Computed values

With rev-vdW-DF2, we obtain for CH adsorbed on Ni-terminated δ-Ni2Si(100) (axes b < a < c) precovered with 15.3 Si per nm² (1.05 nm² cell) a shortest C–Si bond length between adsorbate and surface of 1.91 Å and a C–H bond length in the adsorbate of 1.10 Å. With harmonic transition-state theory on optB88-vdW//rev-vdW-DF2, we obtain for SiI3N(CH3)2* → N(CH3)2* + SiI3* on HfSi(210) (Si-term., b < c < a) (remark: the same calculation in rev-vdW-DF2 missed its lab check on barriers; it probably has a faster way to split; only an estimate, as no saddle converged) a log10 γ at 300 °C, γ = reaction probability per gas-surface collision of 0.0. With HSE06 on r²SCAN geometries, we obtain for an O atom (bonded to 1 Ga and 2 Zn; 2.76 Å from the defect) at an O vacancy (charge 0; the missing O was bonded to 1 Ga and 2 Zn; nearest metals Ga at 1.5 Å, Zn at 1.5 Å, Zn at 1.9 Å, Ga at 3.0 Å and Zn at 3.3 Å) in Ga-Zn-O in the amorphous phase (Ga:Zn at. ratio 1:2) (remark: such values missed their lab check; a learned potential made the glass; the sign means little, as η is near 1) a C_Q(¹⁷O) of 4.09 MHz. With DD-r²SCAN, we obtain for a complex of Ca at the Ga position and an O vacancy in monoclinic Ga2O3 (3 Ga around the O site (mean 1.91 Å) and 6 O around the Ga site (mean 2.00 Å), M = 1 μ_B for charge 0, 0 μ_B for charge -1, charge -1 in its metastable form) (remark: one charge is never the lowest (negative U); such values missed their lab check) a reorganization energy in charge state 0, from the optimized geometry of charge state -1 of 1.48 eV, a Huang–Rhys factor in charge state 0, starting from the geometry of charge state -1 of 54, an effective vibrational energy ħΩ of the charge 0 state along the 0/-1 configuration coordinate of 24 meV, a reorganization energy in charge state -1, from the optimized geometry of charge state 0 of 1.25 eV, a Huang–Rhys factor in charge state -1, starting from the geometry of charge state 0 of 45 and an effective vibrational energy ħΩ of the charge -1 state along the 0/-1 configuration coordinate of 23 meV. Calculations on the ligand transfer F* + TiCl4 → Cl* + TiFCl3, which hands Cl to a top Y atom (originally bonded to 8 F) on YF3(010) facet (cell area 1.66 nm²) with r²SCAN+rVV10 (remark: this method missed its lab check on barriers; a higher saddle may lie on the way; a lower path may exist; a more strongly bound state lies off this path; the saddle may be that of another motion) yield an overall activation energy with desorption included, taken as the largest climb from any state to a later one of 1.11 eV. Calculations on the reaction cyclo[C(CH)CCHCHCH]* → cyclo[C(CH)CCCHCH]* + H* on Al-terminated Ni2Al3(10-11) with r²SCAN+rVV10//rev-vdW-DF2 (remark: the same calculation in rev-vdW-DF2 missed its lab check) yield an intrinsic activation energy of the surface step, from the adsorbed reactant of 1.41 eV. With RPBE + transition-state theory with a kT/h prefactor, we obtain for a normal Si–Si bond in the vicinity of the Si(001)-SiO2 interface (model no. 2) (1.9 Å into the Si from interface 1, total charge 0, reaction: Si-Si + HF → Si-F + H-Si) (remark: one path at one site in one model; an end point may not be fully relaxed; not checked against measurements) a log10(k_reverse [s⁻¹]) at 125 °C, incl. ZPE of -11.6 and a log10(k_reverse [s⁻¹]) at 400 °C, incl. ZPE of -1.3. With B3LYP-D4/C-PCM, we obtain for the second intermediate in the aqueous cleavage of the Si-N bond of SiF-NH at a corner of the cage Si4(NH)6, whose other corners bear H (a cluster model of silicon nitride) by F⁻ (3 further explicit waters, etchant at 1 mol/L, associative path; at this point: adduct) an interatomic distance r(Si-N) for the bond to the departing group of 1.745 Å. Calculations on one Nb_Si substitutional defect in the outermost atomic plane of the MnP-structured RhSi(011) surface with Si termination (shortest axis b, longest axis c) with BEEF-vdW on rescaled rev-vdW-DF2 geometries (remark: the same calculation in rev-vdW-DF2 missed its lab check on pure metals) yield a Nb-for-Si substitution energy vs. solid niobium and silicon of 1.97 eV. Calculations on single-layer TaOCl2 with the NbOI2-type structure (undistorted form, lattice and atoms fully relaxed) with r²SCAN+rVV10 (remark: not checked against measurements; it has no polar well) yield an energy relative to the polar phase of 0.0 meV per 8-atom cell. Calculations on the reaction Ge-H* + ZnEt2 → Ge-Et* + ZnHEt (ligand's swap with surface hydrogen) on Ge(100)-(2×1), with one H on each dimer atom (1.28 nm² cell) with HSE06-D3(BJ)//r²SCAN+rVV10 (remark: not checked against measurements) yield a transition-state energy relative to the adsorbed state of 1.48 eV, a relative energy of the transition state (zero = separated reactants) of 0.79 eV, a backward barrier from the adsorbed products of 1.62 eV and an overall reaction barrier, maximum energy rise from any state to a subsequent state, including product desorption of 1.48 eV. Calculations on a shorted capacitor of polar (Pca21) HfO2 (001) between NiO2-ended LaNiO3(001) electrodes (8 cation planes thick, cubic perovskite LaNiO3 strained to fit the film, abrupt single-domain model, polarization counted from cubic fluorite) with r²SCAN+rVV10 (remark: not checked against measurements; the electrode is strained by up to 6.6%; an electrode reconstructed; sensitive to spin; a band edge is near the Fermi level in r2SCAN+rVV10, so carriers may spill into the film) yield a mid-film electric displacement of 52.7 μC/cm2. Calculations on an O atom (bonded to 1 In and 2 Ga at 1.85 to 2.14 Å) in amorphous In-Ga-Zn oxide (In:Ga:Zn = 2:3:1) (defect-free, quenched sample 5) with r²SCAN with semicore states (remark: such values missed their lab check; a learned potential made the glass) yield a C_Q(¹⁷O) of 4.38 MHz. Calculations on Cd at the Sn position in cassiterite (SnO2) (charge +1, spin 3/2, about C1 symmetry, nucleus: Sn with 6 O at 1.99 to 2.12 Å, 2.12 Å from the atom with the most spin) with DFT-HSE06 (remark: the isotropic part lacks core polarization) yield an a_iso(¹¹⁹Sn) of 46.6 MHz and an anisotropic ¹¹⁹Sn hyperfine coupling constant b (A∥ = a + 2b) of 1.53 MHz. Calculations on the reaction W((CH3)3CN)2(N(CH3)2)2(g) + 3 H2(g) → W(s) + 4 HCN(g) + 8 CH4(g) with optB88-vdW//rev-vdW-DF2 (remark: this method missed its lab check, putting depositions too far uphill) yield an E_elec(products) − E_elec(reactants) of 2.71 eV, a Δ_rG at 200 °C, p_i = 1 bar for every gas of -3.53 eV, a Δ_rG at 300 °C, p_i = 1 bar for every gas of -4.75 eV and a Δ_rG at 400 °C, p_i = 1 bar for every gas of -5.95 eV. Calculations on gaseous CF3CF2CH3 (name: 1,1,1,2,2-pentafluoropropane) with G0W0@ωB97X-D3(BJ)//ωB97X-D3(BJ) (remark: not checked against measurements) yield an electron binding energy of occupied level 16, numbered downward from the highest with degenerate levels taken together of 39.8 eV.